near-interfacial V_O in Si0.75Ge0.25(001)/SiO2/HfO2 (Si0.75Ge0.25 pseudomorphic to Si), 2.6 Å into the amorphous SiO2 from interface 1, the upper (001) face of Si0.75Ge0.25 against SiO2, total charge 0, reaction: among the atoms of Si-Si + HF, a step that breaks F-H and forms Hf-O, O-Hf, Si-H and Si-F / RPBE (remark: one path at one site in one model; the reactants have a lower arrangement; not checked against measurements) / initial-state energy, E_IS, with the lone neutral site and HF in the gas phase as the energy zero 0.93 eV
atomic P overlayer on the Al-Ru co-terminated (110) face of RuAl, slab area 1.01 × 10⁻¹⁴ cm² per cell / rev-vdW-DF2 / work function at a coverage of 13.8 per nm² 5.01 eV / average Bader charge per adsorbate at a coverage of 13.8 nm⁻² -0.26 e / work function at a coverage of 15.8 per nm² 4.87 eV / average Bader charge per adsorbate at a coverage of 15.8 nm⁻² -0.19 e
ZrO2(-111) (monoclinic, hydroxylated, bridging OH at 4.5 nm⁻²), surface Zr atom (bonded to 6 O, and to N of the adsorbate; 1.5 Å below the adsorbate-free surface's top heavy atom) beside intact adsorbed NEt3, areal coverage of 0.75 per square nanometer / r2SCAN ΔSCF on r2SCAN+rVV10 geometries (remark: its lab check passed, but had no case like this; its calibration, in a metal, may not carry over; less sure for a transition metal in a compound) / Zr 3d5/2 core ionization energy (relative to the vacuum level of the surface with no adsorbate, calibrated using one experimental peak) 185.94 eV
reaction of Nb(CH3)3Cl2 with HI to form Nb(CH3)2Cl2I and CH4 in the gas phase / r2SCAN-D4//ωB97X-D3(BJ) (remark: the same calculation in ωB97M-V missed its lab check on transition metals' reaction enthalpies) / enthalpy of reaction at 298 K -145.3 kJ/mol
pristine Al(111), ordered monolayer of the carboxylic acid C9H18O2 (R-COOH → RCOO* + ½ H2, R = octyl), 4.84 molecules/nm², 1 per cell / BEEF-vdW on rev-vdW-DF2 geometries (remark: not checked against measurements; a thicker slab binds a little more weakly) / energy change per molecule on reaction of the gas with the uncoated surface (negative if energy is released) -2.06 eV
amorphous mixed oxide of indium, gallium and zinc in the atomic proportions 2:3:1, O atom (bonded to 1 In, 1 Ga and 1 Zn at 1.85 to 2.11 Å), quenched, defect-free, sample ID 7 / HSE06 on r2SCAN geometries (remark: such values missed their lab check; a learned potential made the glass) / ¹⁷O quadrupole coupling C_Q (eQV_zz/h) 4.09 MHz
cleavage of the Hf–O bond by H2O2 (O–O bond retained) in water for the HfF3-OHf(OH)3 cluster model of HfO2, explicit solvation by 3 further H2O, 1 mol dm⁻³ etchant, mechanism in which the metal first coordinates the new ligand / LC-ωPBE-D3(BJ)/SMD//B3LYP-D4 (remark: this method missed its lab check; the metal has fewer neighbors than in many solids, so may react far more easily than its film; the metal may hold too few waters; ωB97M-V's barriers on metals are below measured ones; forms with a further bridge, which can be much lower, were left out) / activation free energy at 25 °C (largest rise from the reactants or any earlier minimum) 63.3 kJ/mol / log10(k_Eyring/s⁻¹) per bond at 25 °C with 1 mol/L etchant 1.7
InMe3 adsorbed on α-cristobalite SiO2(101) with 4.9 Cl per nm², coverage 0.61 per nm², intact / RPBE-D3//r2SCAN+rVV10 (remark: not checked against measurements) / energy of adsorption, negative when adsorption is favorable -0.44 eV
tetragonal (P42/nmc) ZrO2:Pr with Pr at a cation-site fraction of 12.5% and compensating V_O at an O-site fraction of 3.12%, fully relaxed Zr28Pr4O62 supercell, one special quasi-random structure / HSE06 on r2SCAN+rVV10 geometries (remark: not checked against measurements; 4f levels left out) / calculated band gap (counting any defect levels) 5.47 eV
polar o-HfO2 with 3.12% of the cations replaced by Mg and 1.56% of the O sites left vacant as compensation, ε = +2% (biaxial), (001) film, Hf31MgO63 SQS supercell, uniform P reversal, oxygen moving across the cation planes via a Pbcm structure / HSE06 on r2SCAN+rVV10 geometries (remark: not checked against measurements) / energy barrier for polarization reversal 197.6 meV per formula unit
a single W adatom on Cu(100) with a quarter monolayer of Cl / DFT (PBEsol) (remark: the same calculation in r2SCAN+rVV10 missed its lab check on metal adatoms; the adatom is metastable, as it's lower once it enters or rearranges the surface; functionals disagree on its spin; the added element's arrangement is assumed) / energy of adsorption from the free atom (negative for stable adsorption) -5.892 eV
gas-phase dissociative ionization e⁻ + P(NH2)(NHtBu)2 → P(NH2)(NHtBu) + NHtBu⁺ (rearranged) + 2 e⁻ / ωB97M-V//ωB97X-D3(BJ) (remark: not checked against measurements) / 0 K thermochemical limit for the reaction 8.19 eV
Re5 cluster adsorbed on clean ZrN(100), non-reacted adsorption configuration / DFT (PBEsol) (remark: the same calculation in r2SCAN+rVV10 missed its lab check; the flat form isn't level) / energy of the heaped or upright form relative to the flat-lying form -1.32 eV
HfSSe (Se-Hf-S from the bottom) on ZrS2 at an upper-layer sliding of 1/6 of the long cell diagonal from AbC CaB stacking, heterostructure strained to a common lattice, labels start at the bottom plane, capital letters mark anions, AbC AbC stacking sits at 1/3 / r2SCAN+rVV10 (remark: not checked against measurements) / E_rel (reference: AbC AbC stacking) 49.25 meV per unit cell / interlayer separation measured between the facing planes of atoms 3.408 angstrom / potential step (top vacuum minus bottom vacuum) 90.0 mV
SiCl4 adsorbate on Si-terminated NbSi2(10-12) bearing 5.2 I atoms nm⁻², slab area 1.53 × 10⁻¹⁴ cm² per cell / rev-vdW-DF2 / net atoms-in-molecules (AIM) charge of the adsorbate -0.04 e / work function shift upon adsorption -0.07 eV / highest harmonic wavenumber of the adsorbate 592 cm⁻¹
sapphire (aluminum(III) oxide), Ge–La complex (Ge_Al–La_Al), charge +2, spin 1/2, about C1 symmetry, nucleus: O with 3 Al at 1.87 to 1.94 Å, 1 O at 2.09 Å and 1 La at 2.21 Å, 2.09 Å from the atom with the most spin / hybrid DFT (HSE06) / ¹⁷O Fermi contact term -76.2 MHz / ¹⁷O anisotropic HFCC A_aniso (A∥ = A_iso + 2A_aniso) -60.9 MHz / ¹⁷O quadrupole coupling constant -5.29 MHz / quadrupole asymmetry parameter 0.34 / Voronoi atomic spin population ρ 0.353 electrons / N_s↑ − N_s↓ in the atom's PAW sphere 0.011 electrons
the reaction Ni(tmeda)Cl* → NiCl* + tmeda* on Ni(111), tmeda: tetramethylethylenediamine / optB88-vdW//rev-vdW-DF2 (remark: this method puts whole depositions too far uphill) / ΔE of reaction with adsorbates at infinite separation 0.79 eV
gaseous SbH2(NiPr2), name: (diisopropylamido)dihydridoantimony / B2GP-PLYP-D3(BJ)//ωB97X-D3(BJ) (remark: not checked against measurements; the ion is at best metastable) / IE_ad 7.17 eV / EA_ad -0.29 eV / anion VDE 1.06 eV
amorphous mixed oxide of indium, gallium and zinc in the atomic proportions 5:1:3, O atom (bonded to 2 In and 1 Ga; 2.71 Å from the defect) at an O vacancy holding one H (charge -1; as H on metal; the missing O was bonded to 3 In and 1 Zn; nearest metals In at 1.6 Å, In at 2.0 Å, Zn at 2.1 Å, In at 2.7 Å and In at 3.4 Å) / DFT (r2SCAN) (remark: not checked against measurements; a learned potential made the glass; it may ionize in a larger cell; metals trap two of the electrons, and in HSE06 such forms are almost never as stable as charge +1; without the cell's charged background, about 0.2 eV higher per unit of positive charge; with the core hole its sign may differ) / initial-state O 1s core-level binding energy shift relative to the O average in the defect-free film -0.36 eV / initial-state ΔBE(O 1s) vs. the same atom without the defect -0.19 eV
zinc-blende GaAs (F-43m), Ni on Ga's site, neutral, 3 unpaired electrons / HSE06 (partly with r2SCAN force constants) + T-matrix and Boltzmann transport (remark: the same calculation in r2SCAN missed its lab check; leaves out scattering by the defect's spin or reorientation; from a small supercell, whose images affect the defect strongly) / defect density required to reduce the lattice thermal conductivity by 10% at room temperature 1.1e+19 cm^-3 / defect density required to reduce the lattice thermal conductivity by 50% at room temperature 2.2e+20 cm^-3
Al3Zr4 (P6/mmm), C at a vacancy of Al near Al on Zr's site, in place of one Zr atom on the 2d site / DFT (PBEsol) (remark: not checked against measurements) / defect formation energy relative to the lowest-energy C site at the Zr-rich limit where a native defect becomes spontaneous 3.04 eV / defect formation energy relative to the lowest-energy C site at the Al-rich limit where a native defect becomes spontaneous 1.85 eV / formation energy relative to the most stable C site, at the midpoint of the chemical potential range 2.44 eV
platinum dialuminide (Fm-3m), cubic fluorite phase, [210] tensile loading, zero lateral and shear stresses / DFT (r2SCAN) (remark: past the first instability in r2SCAN) / E_strain at tensile strain ε = 25% 320.7 meV per atom / E_strain at tensile strain ε = 27.5% 379.9 meV per atom / E_strain at tensile strain ε = 30% 441.2 meV per atom / E_strain at tensile strain ε = 32.5% 503.4 meV per atom / E_strain at tensile strain ε = 35% 565.4 meV per atom / E_strain at tensile strain ε = 37.5% 625.3 meV per atom
non-crystalline In-Ga oxide of metal composition In:Ga = 1:5, O atom (bonded to 2 In and 2 Ga; 2.64 Å from the defect) at interstitial H (charge +1; as a hydroxyl; nearest metals Ga at 2.3 Å, Ga at 2.5 Å, Ga at 2.5 Å, Ga at 2.7 Å and Ga at 3.2 Å) / DFT (r2SCAN) (remark: such values missed their lab check; a learned potential made the glass) / ¹⁷O quadrupole coupling C_Q (eQV_zz/h) -2.69 MHz / η (EFG) 0.83
hydroxylated rutile SnO2(110), with 4.7 terminal OH and 4.7 bridging OH per nm², O atom (in CHO2; bonded to C, and to Sn of the surface) of the adsorbed product of the step OH* + HCOOH → O2CH* + H2O, coverage 0.78 per nm² / r2SCAN ΔSCF on r2SCAN+rVV10 geometries (remark: its lab check passed, but had no case like this; the product may have lower forms) / O 1s core ionization energy (relative to the vacuum level of the surface with no adsorbate, calibrated using one experimental peak) 537.44 eV / O 1s relative binding energy (substrate line set to zero) 1.44 eV / initial-state component of the O 1s binding energy shift with respect to the substrate line 0.31 eV / final-state (screening) contribution to the O 1s binding energy shift from the substrate line 1.13 eV